Relaxed structures from a DFT study of interstitial Mo in MgZnSe2 (P-4m2)

They can include metastable forms and reference structures, such as a clean host or a free molecule. Learned potentials proposed many of the starting structures, and made any amorphous part.

A periodic cell (Mg12MoSe24Zn12, charge -1, net moment 3 μB), relaxed in r2SCAN+rVV10 with forces of up to 0.16 eV/Å left:
49
Lattice="-4.0806 -8.1612 -5.8158 4.0806 -8.1612 5.8158 -8.1612 4.0806 5.8158" pbc="T T T"
Mg -4.124 -8.181 -5.681
Zn -2.063 -10.277 -2.915
Zn -2.073 -6.144 -2.831
Se -6.253 -8.039 -1.67
Se -2.072 -12.3 -1.529
Se -2.065 -8.284 -1.421
Se -2.056 -4.14 -1.401
Se -6.154 -4.057 -1.264
Mg -4.317 -8.149 -0.153
Mg -8.215 -4.122 0.119
Mg -4.098 -4.124 0.13
Mg 0.002 -4.125 0.093
Mo -2.008 -10.461 0.713
Se -4.538 -10.255 1.217
Se 0.518 -10.27 1.25
Se -4.115 -6.242 1.531
Se -8.187 -6.213 1.565
Se -0.052 -6.195 1.578
Se -8.203 -2.069 1.631
Se -4.081 -2.061 1.58
Se -0.052 -2.094 1.602
Se -0.02 -14.34 1.669
Zn -2.038 -12.696 2.09
Zn -6.141 -6.196 2.918
Zn -2.122 -6.218 2.929
Zn 1.994 -6.228 2.924
Zn -6.108 -2.038 2.93
Zn -6.205 -10.32 2.984
Zn 2.125 -10.25 3.084
Zn -2.09 -1.992 3.065
Zn -2.047 -10.133 3.182
Se -2.15 -4.159 4.231
Se -6.081 -4.111 4.237
Se -6.08 -8.262 4.27
Se -6.17 -12.3 4.402
Se 2.003 -8.19 4.401
Se -6.142 -0.05 4.375
Se -2.061 -8.081 4.501
Mg -8.092 -8.374 5.812
Mg -0.147 -4.267 5.753
Mg -8.074 -4.068 5.786
Mg -4.014 -0.088 5.803
Mg -4.147 -8.18 5.938
Mg -4.104 -4.16 5.861
Mg -0.003 -8.128 5.983
Se -4.152 -2.112 7.38
Se -4.04 -6.146 7.462
Se 0.019 -6.096 7.459
Zn -1.991 -6.166 8.803

A periodic cell (Mg12MoSe24Zn12, charge -1, net moment 1 μB), relaxed in r2SCAN+rVV10 with forces of up to 0.20 eV/Å left:
49
Lattice="-4.0806 -8.1612 -5.8158 4.0806 -8.1612 5.8158 -8.1612 4.0806 5.8158" pbc="T T T"
Mg -4.116 -8.181 -5.694
Se -4.091 -6.207 -4.134
Zn -2.058 -6.153 -2.835
Se -6.241 -8.049 -1.652
Se -2.064 -12.261 -1.543
Se -2.063 -8.288 -1.436
Se -2.056 -4.147 -1.404
Se -6.142 -4.084 -1.296
Mg -4.295 -8.115 -0.139
Mg -8.197 -4.112 0.096
Mg -4.101 -4.112 0.125
Mg -0.003 -4.12 0.091
Mo -2.017 -10.547 0.609
Se -4.489 -10.174 1.29
Se 0.458 -10.21 1.313
Se -8.173 -6.195 1.551
Se -4.112 -6.21 1.554
Se -0.051 -6.169 1.593
Se -8.191 -2.068 1.62
Se -4.077 -2.061 1.59
Se -0.067 -2.088 1.59
Zn -2.048 -12.729 2.035
Zn -10.225 -6.183 2.853
Zn -6.145 -6.18 2.936
Zn -2.113 -6.197 2.948
Zn 1.993 -6.23 2.94
Zn -6.107 -2.047 2.937
Zn -6.215 -10.308 3.002
Zn 2.133 -10.26 3.082
Zn -2.045 -10.214 3.099
Zn -2.085 -1.999 3.083
Se -6.105 -8.243 4.297
Se -2.129 -4.152 4.282
Se -6.1 -4.104 4.265
Se -6.164 -12.312 4.39
Se -2.062 -8.15 4.413
Se 2.005 -8.194 4.403
Se -6.145 -0.059 4.381
Mg -0.135 -4.232 5.834
Mg -8.107 -4.05 5.81
Mg -4.012 -0.078 5.805
Mg -8.084 -8.36 5.888
Mg -4.124 -8.194 5.904
Mg -0.03 -8.152 5.949
Mg -4.116 -4.148 5.872
Se -4.051 -6.16 7.441
Se -0.007 -6.138 7.449
Se -4.151 -2.099 7.39
Zn -2.008 -6.186 8.799

A periodic cell (Mg12MoSe24Zn12, charge +2, net moment 2 μB), relaxed in r2SCAN+rVV10 with forces of up to 0.12 eV/Å left:
49
Lattice="-4.0806 -8.1612 -5.8158 4.0806 -8.1612 5.8158 -8.1612 4.0806 5.8158" pbc="T T T"
Zn -6.231 -6.057 -2.944
Zn -2.03 -10.153 -2.823
Zn -2.179 -6.095 -2.84
Se -2.069 -12.258 -1.589
Se -6.282 -8.202 -1.555
Se -2.105 -8.125 -1.479
Se -6.161 -4.05 -1.528
Se -2.1 -4.066 -1.472
Mg -0.07 -12.264 0.005
Mg -4.167 -8.184 -0.015
Mg -0.054 -8.133 0.032
Mg -4.144 -4.093 0.024
Mg -0.026 -4.104 -0.023
Mg -8.214 -4.019 -0.045
Mg -8.162 -7.86 0.219
Se 0.145 -2.007 1.425
Se -4.092 -10.21 1.483
Se -0.016 -10.206 1.494
Se -4.149 -6.139 1.505
Se -0.082 -6.09 1.533
Se -8.315 -2.029 1.539
Se -0.088 -14.288 1.56
Se -4.055 -2.002 1.573
Se -8.133 -5.897 1.68
Zn -1.795 -2.028 2.737
Zn -6.119 -10.197 2.819
Zn 1.976 -6.116 2.827
Zn -2.048 -10.189 2.87
Zn 1.957 -10.226 2.934
Zn -2.138 -6.16 2.875
Zn -6.399 -2.032 2.877
Zn -6.07 -6.137 2.977
Se -6.167 -12.203 4.236
Se 2.02 -8.139 4.228
Se -2.189 -4.014 4.249
Mo -4.166 -2.028 4.235
Se -6.197 -8.205 4.265
Se -2.081 -8.166 4.283
Se -6.043 -4.079 4.4
Se -6.022 0.028 4.374
Mg -0.039 -4.04 5.737
Mg -4.137 -8.201 5.769
Mg -0.015 -8.107 5.764
Mg 4.043 -8.089 5.763
Mg -4.074 -4.37 6.018
Se -4.117 -2.039 7.123
Se -0.054 -6.077 7.272
Se -4.087 -6.323 7.492
Zn -1.984 -6.095 8.734

A periodic cell (Mg12MoSe24Zn12, charge -2, net moment 2 μB), relaxed in r2SCAN+rVV10 with forces of up to 0.14 eV/Å left:
49
Lattice="-4.0806 -8.1612 -5.8158 4.0806 -8.1612 5.8158 -8.1612 4.0806 5.8158" pbc="T T T"
Mg -4.11 -8.18 -5.685
Se -4.067 -6.205 -4.148
Zn -2.077 -10.289 -2.937
Zn -2.048 -6.168 -2.852
Se -6.245 -8.038 -1.666
Se -2.09 -12.304 -1.581
Se -2.08 -8.285 -1.458
Se -2.047 -4.17 -1.393
Se -6.141 -4.044 -1.291
Mg -4.293 -8.111 -0.146
Mg 0.015 -12.411 0.066
Mg -8.184 -4.119 0.1
Mg -4.107 -4.114 0.12
Mg 0.001 -4.143 0.104
Mo -1.985 -10.518 0.582
Se 0.587 -10.228 1.252
Se -4.52 -10.128 1.266
Se -8.184 -6.208 1.554
Se -4.114 -6.2 1.559
Se -0.071 -6.203 1.584
Se -8.174 -2.064 1.617
Se -4.065 -2.056 1.584
Se -0.075 -2.099 1.587
Zn -2.036 -12.643 2.019
Zn -6.153 -6.204 2.944
Zn 1.975 -6.241 2.937
Zn -6.092 -2.054 2.936
Zn -6.196 -10.334 2.968
Zn -2.115 -6.19 2.966
Zn 2.117 -10.273 3.09
Zn -2.034 -10.136 3.053
Zn -2.085 -2.007 3.098
Se -6.138 -8.274 4.288
Se -6.12 -4.109 4.257
Se -2.116 -4.149 4.306
Se -6.157 -12.318 4.401
Se 2.001 -8.2 4.419
Se -6.134 -0.073 4.398
Se -2.091 -8.115 4.466
Mg -8.147 -4.112 5.821
Mg -3.992 -0.104 5.819
Mg -4.176 -8.173 5.919
Mg -4.131 -4.178 5.872
Mg -0.08 -4.17 5.86
Mg -0.04 -8.123 5.963
Se -4.171 -2.13 7.385
Se -4.027 -6.163 7.475
Se -0.007 -6.115 7.456
Zn -1.985 -6.197 8.81

A periodic cell (Mg24MoSe48Zn24, charge +2, net moment 2 μB), relaxed in r2SCAN+rVV10:
97
Lattice="0 8.1612 11.6317 8.1612 -12.2419 0 8.1612 12.2419 0" pbc="T T T"
Se 8.146 -10.299 1.488
Se 8.15 -6.145 1.505
Se 8.15 -2.047 1.492
Se 12.238 -2.044 1.494
Se 4.024 -1.929 1.515
Se 4.082 1.954 1.487
Se 8.151 2.036 1.492
Se 12.231 2.036 1.497
Se 4.078 6.1 1.504
Se 8.144 6.142 1.502
Se 12.234 6.141 1.511
Se 8.2 10.319 1.517
Mo 2.03 0.041 1.559
Zn 6.114 -6.123 2.886
Zn 10.196 -6.051 2.852
Zn 6.16 -2.004 2.913
Zn 10.195 -2.038 2.884
Zn 6.177 2.015 2.932
Zn 10.189 2 2.883
Zn 14.212 2.003 2.931
Zn 2.039 2.321 2.929
Zn 10.184 6.019 2.854
Zn 6.111 6.123 2.888
Zn 6.069 10.24 2.918
Zn 10.197 9.914 2.997
Se 6.112 -4.065 4.248
Se 2.031 -0.027 4.187
Se 10.192 -4.063 4.27
Se 6.149 -0.002 4.3
Se 10.192 -0.022 4.277
Se 14.237 -0.005 4.309
Se 10.187 4.021 4.256
Se 6.086 4.074 4.26
Se 14.297 4.069 4.255
Se 2.032 4.195 4.34
Se 10.189 8.006 4.345
Se 6.11 8.177 4.253
Mg 8.152 -4.073 5.788
Mg 4.102 0.028 5.777
Mg 8.191 -0.027 5.845
Mg 12.19 -0.03 5.848
Mg 8.145 4.036 5.769
Mg 12.234 4.032 5.762
Mg 16.284 4.109 5.85
Mg 8.105 8.142 5.828
Mg 12.274 8.141 5.82
Mg 4.069 8.163 5.791
Mg 8.124 12.27 5.785
Mg 4.099 4.109 5.855
Se 4.074 2.04 7.322
Se 8.148 2.03 7.334
Se 12.24 2.027 7.333
Se 8.154 6.072 7.29
Se 12.212 6.069 7.28
Se 8.179 10.228 7.271
Se 12.203 10.229 7.266
Se 8.161 14.284 7.322
Se 8.178 -6.083 7.363
Se 8.183 -2.073 7.369
Se 4.048 6.158 7.37
Se 4.044 10.162 7.372
Zn 6.079 -1.991 8.639
Zn 14.238 6.059 8.643
Zn 6.143 10.25 8.644
Zn 6.116 2.031 8.719
Zn 10.194 2.06 8.695
Zn 6.135 6.056 8.668
Zn 10.183 6.093 8.688
Zn 10.192 10.215 8.694
Zn 6.116 14.277 8.713
Zn 10.198 14.263 8.702
Zn 10.194 -2.02 8.782
Zn 2.03 6.109 8.776
Se 14.092 8.156 9.941
Se 6.285 8.157 9.951
Se 10.189 8.156 10.032
Se 6.11 -0.016 10.092
Se 10.192 0.019 10.107
Se 2.032 4.065 10.101
Se 6.091 4.076 10.108
Se 10.189 4.078 10.092
Se 14.289 4.083 10.095
Se 6.114 12.23 10.088
Se 10.195 12.238 10.088
Se 2.03 8.164 10.342
Mg 4.369 8.174 11.467
Mg 16.01 8.171 11.455
Mg 8.153 -0.011 11.604
Mg 4.052 4.096 11.623
Mg 8.148 4.061 11.609
Mg 12.234 4.066 11.605
Mg 8.211 8.156 11.608
Mg 12.168 8.16 11.607
Mg 4.072 12.237 11.6
Mg 8.154 12.252 11.609
Mg 12.229 12.253 11.615
Mg 8.165 16.346 11.616

A periodic cell (Mg24MoSe48Zn24), relaxed in r2SCAN+rVV10:
97
Lattice="0 8.1612 11.6317 8.1612 -12.2419 0 8.1612 12.2419 0" pbc="T T T"
Mg 8.158 -8.229 0.013
Mg 8.16 -4.1 0.006
Mg 12.236 -4.098 0.007
Mg 4.08 -4.035 0.018
Mg 8.188 -0.017 0.003
Mg 12.209 -0.013 0.001
Mg 4.074 4.02 0.016
Mg 8.155 4.076 -0.001
Mg 8.16 8.2 0.015
Se 8.11 -10.312 1.479
Se 8.153 -6.16 1.513
Se 8.164 -2.056 1.531
Se 12.235 -2.052 1.528
Se 4.125 -1.958 1.493
Se 4.119 1.942 1.488
Se 8.155 2.029 1.52
Se 12.234 2.033 1.517
Se 4.087 6.087 1.518
Se 8.152 6.13 1.514
Se 12.252 6.135 1.513
Se 8.121 10.281 1.488
Mo 2.037 -0.003 1.585
Zn 6.122 -6.133 2.91
Zn 10.199 -6.105 2.875
Zn 10.201 -2.051 2.907
Zn 6.127 -2.014 2.923
Zn 6.119 1.998 2.913
Zn 10.196 2.015 2.888
Zn 14.274 1.993 2.906
Zn 6.12 6.111 2.912
Zn 10.203 6.079 2.87
Zn 6.118 10.228 2.909
Zn 2.029 2.14 2.998
Zn 10.207 10.098 3
Se 6.127 -4.083 4.28
Se 10.201 -4.091 4.287
Se 6.143 -0.007 4.328
Se 10.195 -0.013 4.288
Se 14.247 -0.009 4.321
Se 2.033 4.126 4.308
Se 6.107 4.06 4.281
Se 10.199 4.052 4.264
Se 14.291 4.057 4.276
Se 10.202 8.098 4.292
Se 6.115 8.163 4.277
Se 10.194 12.24 4.376
Mg 8.161 -4.091 5.822
Mg 4.09 0.018 5.823
Mg 8.18 -0.027 5.849
Mg 12.209 -0.029 5.845
Mg 8.159 4.043 5.792
Mg 12.239 4.04 5.789
Mg 4.086 4.082 5.837
Mg 16.304 4.082 5.84
Mg 4.081 8.153 5.819
Mg 8.144 8.159 5.814
Mg 12.257 8.154 5.816
Mg 8.134 12.259 5.822
Se 8.173 6.09 7.303
Se 12.226 6.085 7.303
Se 8.166 10.208 7.323
Se 12.231 10.207 7.321
Se 8.182 -6.12 7.371
Se 8.186 -2.07 7.378
Se 4.083 2.047 7.362
Se 8.162 2.026 7.353
Se 12.237 2.024 7.351
Se 4.057 6.124 7.368
Se 4.05 10.171 7.378
Se 8.153 14.287 7.363
Zn 6.103 -2.018 8.692
Zn 6.122 2.034 8.741
Zn 10.2 2.029 8.735
Zn 6.139 6.073 8.686
Zn 10.199 6.097 8.708
Zn 14.259 6.071 8.686
Zn 6.132 10.224 8.694
Zn 10.2 10.201 8.713
Zn 6.113 14.275 8.743
Zn 10.2 14.277 8.736
Zn 10.2 -2.071 8.818
Zn 2.041 6.129 8.811
Se 6.24 8.146 10.001
Se 14.155 8.145 9.996
Se 6.122 -0.011 10.111
Se 10.198 0 10.133
Se 2.04 4.063 10.135
Se 6.119 4.074 10.117
Se 10.199 4.071 10.112
Se 14.28 4.072 10.118
Se 10.198 8.147 10.077
Se 6.111 12.231 10.115
Se 10.198 12.232 10.11
Se 2.043 8.149 10.277
Mg 16.123 8.14 11.508
Mg 4.277 8.153 11.521
Mg 12.239 12.242 11.63

A periodic cell (Mg24MoSe48Zn24, charge +1, net moment 1 μB), relaxed in r2SCAN+rVV10:
97
Lattice="0 8.1612 11.6317 8.1612 -12.2419 0 8.1612 12.2419 0" pbc="T T T"
Mg 8.203 -8.169 0.021
Mg 4.101 -4.086 0.023
Mg 8.188 -4.104 0.049
Mg 8.159 4.067 0.018
Mg 8.187 8.136 0.042
Se 4.098 -2.025 1.524
Se 8.109 -2.009 1.508
Se 12.27 -2.022 1.475
Se 4.097 2.042 1.539
Se 12.254 2.061 1.509
Se 4.099 6.106 1.503
Se 8.258 10.229 1.502
Se 8.165 -10.205 1.558
Se 8.21 -6.135 1.571
Se 8.194 2.038 1.565
Se 8.152 6.107 1.565
Se 12.261 6.122 1.551
Zn 10.081 -2.023 2.823
Zn 6.277 10.206 2.807
Zn 6.143 -6.129 2.925
Zn 10.267 -6.135 2.924
Zn 6.096 -2.031 2.947
Zn 2.055 2.044 2.919
Zn 6.137 2.045 2.925
Zn 10.258 2.057 2.92
Zn 14.257 2.063 2.902
Zn 6.095 6.101 2.915
Zn 10.215 6.112 2.922
Zn 10.261 10.209 2.947
Se 6.157 -4.082 4.301
Se 10.32 -4.082 4.349
Mo 12.258 -2.026 4.256
Se 2.044 0.01 4.311
Se 6.155 0.011 4.313
Se 14.19 0.015 4.342
Se 2.064 4.079 4.312
Se 6.131 4.082 4.313
Se 10.22 4.081 4.314
Se 14.298 4.076 4.311
Se 6.04 8.163 4.335
Se 10.203 8.158 4.301
Se 10.331 0.018 4.361
Mg 8.202 -4.073 5.823
Mg 4.098 0 5.827
Mg 8.206 0.008 5.828
Mg 4.097 4.018 5.838
Mg 0.019 4.083 5.83
Mg 8.175 4.084 5.833
Mg 12.259 4.145 5.832
Mg 8.154 8.167 5.816
Mg 12.261 8.178 5.817
Mg 8.148 12.243 5.815
Mg 12.269 0.304 5.992
Mg 4.104 7.878 5.969
Se 4.097 10.208 7.106
Se 8.182 -6.115 7.349
Se 8.164 -2.035 7.328
Se 8.17 6.13 7.348
Se 8.192 10.207 7.321
Se 8.181 14.281 7.346
Se 4.102 2.008 7.382
Se 8.187 2.045 7.359
Se 12.264 6.164 7.365
Se 12.262 10.209 7.35
Se 12.268 2.227 7.511
Se 4.101 5.953 7.497
Zn 10.226 -2.028 8.635
Zn 6.134 10.209 8.632
Zn 6.132 -2.023 8.734
Zn 6.149 2.035 8.748
Zn 10.215 6.143 8.722
Zn 14.306 6.139 8.735
Zn 10.225 10.22 8.725
Zn 10.216 14.273 8.739
Zn 10.174 2.075 8.803
Zn 2.007 6.095 8.79
Zn 6.189 6.095 8.802
Zn 6.204 14.313 8.798
Se 6.16 0.002 10.131
Se 10.229 -0.029 10.083
Se 10.202 4.125 10.146
Se 2.078 8.2 10.069
Se 6.114 8.201 10.073
Se 10.206 8.18 10.103
Se 14.31 8.18 10.11
Se 6.133 12.211 10.08
Se 10.201 12.242 10.126
Se 6.167 16.359 10.147
Se 2.048 4.055 10.152
Se 6.16 4.055 10.161
Mg 8.198 -4.032 11.604
Mg 12.264 4.064 11.624
Mg 4.095 8.179 11.63
Mg 8.158 8.213 11.606
Mg 12.255 8.204 11.605
Mg 4.101 12.216 11.616
Mg 12.259 12.272 11.623

A periodic cell (Mg24MoSe48Zn24, charge +3, net moment 3 μB), relaxed in r2SCAN+rVV10:
97
Lattice="0 8.1612 11.6317 8.1612 -12.2419 0 8.1612 12.2419 0" pbc="T T T"
Mg 8.159 -8.156 0.014
Mg 8.153 -4.053 0.02
Mg 8.151 -0.001 0.031
Mg 4.069 3.988 0.015
Mg 8.155 4.086 0.011
Mg 8.162 8.192 0.014
Mg 8.161 12.243 0.03
Mg 12.24 -4.378 0.217
Mg 12.235 0.339 0.223
Se 12.239 -2.018 1.282
Se 8.14 -10.196 1.53
Se 8.171 -6.103 1.513
Se 4.077 -2.038 1.526
Se 8.118 -2.031 1.523
Se 8.179 2.046 1.527
Se 8.144 6.139 1.507
Se 12.237 6.177 1.533
Se 8.195 10.212 1.521
Se 4.075 1.989 1.55
Se 12.239 2.269 1.693
Se 4.073 5.921 1.664
Zn 6.122 -6.096 2.881
Zn 6.075 -2.027 2.938
Zn 10.13 -2.016 2.865
Zn 2.036 2.018 2.907
Zn 6.121 2.019 2.902
Zn 10.191 6.15 2.878
Zn 6.183 10.219 2.867
Zn 10.237 10.215 2.935
Zn 10.142 -6.156 2.969
Zn 10.142 2.093 2.987
Zn 14.338 2.094 2.991
Zn 6.173 6.077 2.959
Se 10.245 -4.041 4.225
Se 6.064 8.193 4.223
Se 6.113 -4.083 4.297
Se 6.141 0.002 4.309
Se 10.211 -0.008 4.263
Se 14.265 -0.013 4.263
Se 2.039 4.043 4.306
Se 6.123 4.044 4.304
Se 14.298 4.146 4.332
Se 10.181 4.15 4.327
Se 10.188 8.161 4.295
Se 10.174 12.243 4.312
Mg 8.193 -3.995 5.733
Mg 8.107 8.249 5.738
Mg 4.077 0.043 5.792
Mg 8.178 0 5.832
Mg 12.239 -0.026 5.796
Mg 8.138 4.037 5.809
Mg 4.079 4.072 5.828
Mg 12.236 4.063 5.797
Mg 4.076 8.194 5.82
Mg 12.231 8.217 5.784
Mg 8.136 12.239 5.834
Mg 8.182 16.275 5.811
Se 8.331 -6.084 7.223
Se 7.985 6.158 7.223
Se 12.239 2.043 7.312
Se 4.082 6.138 7.323
Se 12.237 10.22 7.318
Se 8.151 -2.048 7.368
Se 4.077 2.041 7.362
Se 8.184 2.046 7.382
Se 12.236 6.145 7.431
Se 4.076 10.216 7.357
Se 8.149 10.195 7.375
Se 8.132 14.285 7.382
Zn 9.905 6.148 8.529
Zn 14.573 6.148 8.529
Zn 6.086 -1.963 8.669
Zn 10.201 -2.015 8.73
Zn 6.113 2.029 8.728
Zn 10.239 1.982 8.687
Zn 6.099 10.226 8.747
Zn 10.22 10.277 8.66
Zn 6.077 14.223 8.685
Zn 10.204 14.269 8.729
Zn 2.115 6.14 8.764
Zn 6.045 6.141 8.774
Se 6.117 -0.014 10.123
Se 10.201 0.023 10.126
Se 2.01 4.082 10.096
Se 6.147 4.082 10.1
Se 10.318 4.193 10.098
Se 14.158 4.194 10.096
Mo 12.238 6.143 10.126
Se 10.316 8.09 10.107
Se 14.158 8.086 10.106
Se 2.009 8.184 10.11
Se 6.139 8.184 10.12
Se 10.194 12.225 10.119
Se 6.106 12.269 10.133
Mg 4.077 4.106 11.613
Mg 4.069 8.151 11.63
Mg 12.234 12.334 11.63

A periodic cell (Mg24MoSe48Zn24, charge -1, net moment 3 μB), relaxed in r2SCAN+rVV10:
97
Lattice="0 8.1612 11.6317 8.1612 -12.2419 0 8.1612 12.2419 0" pbc="T T T"
Mg 4.101 -4.027 0.002
Mg 8.169 -4.025 0.004
Mo 6.134 1.847 0.671
Se 3.621 2.076 1.147
Se 8.646 2.077 1.138
Se 8.133 -10.15 1.48
Se 8.163 -6.094 1.487
Se 4.105 -2.018 1.527
Se 8.155 -2.019 1.533
Se 12.254 -1.967 1.502
Se 12.295 2.092 1.479
Se 12.267 6.149 1.49
Se 4.089 6.194 1.498
Se 8.182 6.195 1.491
Se 8.175 10.278 1.498
Zn 6.13 -0.447 1.998
Zn 10.19 -6.045 2.864
Zn 10.185 -1.996 2.864
Zn 1.966 2.086 2.934
Zn 10.299 2.083 2.927
Zn 14.294 2.107 2.855
Zn 6.139 6.219 2.867
Zn 10.238 6.196 2.867
Zn 10.242 10.246 2.861
Zn 6.135 10.286 2.871
Zn 6.135 -5.992 2.955
Zn 6.131 2.187 3.14
Se 6.129 -3.931 4.159
Se 14.29 4.124 4.236
Se 10.209 -4.031 4.271
Se 2.052 0.044 4.27
Se 10.212 0.044 4.269
Se 14.293 0.072 4.255
Se 2.05 4.145 4.26
Se 10.217 4.141 4.257
Se 10.22 8.212 4.27
Se 6.134 8.255 4.257
Se 6.129 0.074 4.448
Se 6.134 4.296 4.369
Mg 8.078 -4.054 5.702
Mg 12.351 8.188 5.702
Mg 8.148 -8.122 5.76
Mg 4.066 0.028 5.838
Mg 8.194 0.029 5.833
Mg 12.256 0.061 5.772
Mg 12.274 4.117 5.761
Mg 4.069 4.175 5.807
Mg 8.198 4.168 5.808
Mg 4.088 8.226 5.773
Mg 8.179 8.226 5.774
Mg 8.168 12.301 5.773
Se 8.147 -6.088 7.266
Se 8.174 -2.04 7.296
Se 4.104 2.122 7.293
Se 8.171 2.117 7.295
Se 12.265 2.088 7.313
Se 4.079 6.204 7.323
Se 8.186 6.201 7.321
Se 12.282 6.151 7.267
Se 12.251 10.2 7.301
Se 4.08 10.272 7.295
Se 8.186 10.271 7.299
Se 8.169 14.331 7.31
Zn 10.262 6.147 8.64
Zn 2.002 6.154 8.643
Zn 6.132 10.257 8.633
Zn 6.132 -2.002 8.666
Zn 10.197 -1.997 8.671
Zn 6.138 2.095 8.684
Zn 10.198 2.137 8.662
Zn 6.134 6.129 8.675
Zn 14.295 6.171 8.677
Zn 10.23 10.242 8.682
Zn 6.138 14.358 8.699
Zn 10.241 14.392 8.658
Se 6.135 0.044 10.049
Se 10.161 0.093 9.983
Se 1.996 8.178 9.988
Se 6.13 8.234 10.012
Se 10.268 8.17 9.99
Se 10.272 12.341 9.979
Se 2.061 4.147 10.078
Se 6.136 4.126 10.085
Se 10.208 4.142 10.077
Se 14.294 4.14 10.094
Se 14.293 8.201 10.069
Se 6.131 12.261 10.112
Mg 4 8.045 11.518
Mg 8.261 8.041 11.519
Mg 3.991 12.387 11.536
Mg 8.278 12.389 11.525
Mg 8.181 -4.021 11.585
Mg 8.175 0.049 11.582
Mg 12.242 4.159 11.609
Mg 12.245 8.215 11.587
Mg 12.255 12.294 11.581
Mg 8.186 16.406 11.607

A periodic cell (Mg12MoSe24Zn12, charge -1, net moment 3 μB), relaxed in r2SCAN+rVV10 with forces of up to 0.17 eV/Å left:
49
Lattice="-4.0806 -8.1612 -5.8158 4.0806 -8.1612 5.8158 -8.1612 4.0806 5.8158" pbc="T T T"
Mg -4.067 -8.189 -5.781
Zn -2.191 -6.058 -2.976
Zn -6.18 -6.149 -2.913
Se -2.046 -12.225 -1.472
Se -6.075 -8.203 -1.532
Se -2.051 -8.175 -1.55
Se -6.093 -4.156 -1.466
Se -1.958 -4.115 -1.522
Mg -4.066 -8.292 0.015
Mg -3.969 -4.21 -0.03
Mg -8.177 -4.096 0.005
Mg -0.112 -8.129 0.275
Se -8.264 -6.234 1.375
Se -3.828 -2.123 1.439
Se -0.117 -14.254 1.476
Se -3.864 -6.27 1.482
Se 0.036 -2.118 1.49
Se -4.041 -10.268 1.58
Se -0.001 -10.248 1.63
Se -8.294 -2.132 1.601
Se -0.047 -6.045 1.745
Zn -5.636 -3.35 2.332
Zn -10.201 -6.202 2.863
Zn -1.91 -2.108 2.949
Zn -2.031 -10.272 2.999
Zn 2.075 -10.205 2.973
Zn -6.073 -10.14 2.978
Zn -5.853 -6.058 2.952
Zn -2.032 -6.147 3.097
Mo -7.697 -4.382 3.161
Se -6.1 0.074 4.12
Se -6.136 -12.165 4.311
Se -6.01 -8.155 4.349
Se 2.052 -8.153 4.326
Se -2.043 -8.242 4.4
Se -2.135 -4.075 4.406
Se -6.258 -3.139 4.907
Mg -7.985 -0.132 5.748
Mg -4.163 -0.108 5.662
Mg -8.105 -8.095 5.771
Mg -0.022 -4.115 5.843
Mg 0.015 -8.176 5.864
Mg -4.057 -8.247 5.967
Mg -4.184 -4.028 5.951
Se -4.106 -6.112 7.36
Se -0.04 -6.128 7.354
Se -4.013 -1.958 7.439
Zn -2.074 -6.032 8.806
Zn -6.071 -2.023 8.763

A periodic cell (Mg12MoSe24Zn12, charge -1, net moment 3 μB), relaxed in r2SCAN+rVV10 with forces of up to 0.12 eV/Å left:
49
Lattice="-4.0806 -8.1612 -5.8158 4.0806 -8.1612 5.8158 -8.1612 4.0806 5.8158" pbc="T T T"
Zn -6.152 -6.232 -2.857
Se -2.17 -12.222 -1.614
Se -2.105 -8.258 -1.551
Se -6.09 -8.244 -1.489
Se -6.067 -4.313 -1.363
Se -2.029 -4.31 -1.436
Mg -8.143 -8.172 0.001
Mg -12.159 -4.031 0.034
Mg -8.136 -4.038 0.025
Mg -4.07 -12.212 0.089
Mg -4.078 -8.214 0.077
Mg -4.025 -4.17 0.127
Se -8.17 -6.115 1.514
Se -8.139 -1.993 1.516
Se -4.028 -2.027 1.5
Se -0.04 -2.04 1.478
Se 0.023 -14.218 1.577
Se -3.933 -10.208 1.607
Se -4.084 -6.188 1.623
Se -0.063 -6.181 1.551
Mo -0.085 -11.629 2.81
Zn -6.032 -10.255 2.803
Zn -10.224 -6.147 2.839
Zn -10.111 -2.162 2.942
Zn -2.038 -2.082 2.939
Zn -6.064 -1.993 2.863
Zn -6.157 -6.147 2.958
Zn -2.07 -6.065 3.016
Zn -1.759 -9.824 3.126
Zn 1.511 -9.807 3.373
Se -6.121 -8.273 4.181
Se -6.082 -4.016 4.206
Se -6.071 -12.213 4.324
Se -6.099 -0.009 4.314
Se -2.061 -4.046 4.385
Se 2.066 -7.79 4.505
Se -2.255 -7.917 4.567
Mg -8.239 -8.258 5.566
Mg -8.179 -4.019 5.676
Mg -0.078 -8.119 5.832
Mg -8.145 -0.044 5.825
Mg -4.151 -4.175 5.901
Mg -4.382 -7.949 6.042
Se -7.481 -6.166 6.634
Se -4.072 -2.051 7.317
Se -0.004 -6.113 7.413
Se -4.191 -6.011 7.654
Zn -6.128 -1.971 8.622
Zn -2.062 -6.102 8.748
